Computed values

- O3TiZn in R-3, #148, ordered, space group R-3, 38% unlike pairs: GGA-PBEsol relative energy taking the R-3 atomic ordering with 25% unlike-species pairs as zero 28.86 meV per atom
- CdO3Sn in R-3, #148, ordered, space group R-3, 62% unlike pairs: GGA-PBEsol relative energy taking the R-3 atomic ordering with 25% unlike-species pairs as zero 124.5 meV per atom
- GeNiO3 in R32, #155, ordered, space group R32, 75% unlike pairs: PET-OMat-S (machine-learned potential) relative energy taking the R-3 atomic ordering with 25% unlike-species pairs as zero 45.09 meV per atom
- NiO3Ti in R32, #155, ordered, space group R32, 75% unlike pairs: RPA@r2SCAN relative energy taking the R-3 atomic ordering with 25% unlike-species pairs as zero 41.41 meV per atom
- GeMgO3 in R3, #146, ordered, space group R3, 88% unlike pairs: r²SCAN relative energy taking the R-3 atomic ordering with 25% unlike-species pairs as zero 72.65 meV per atom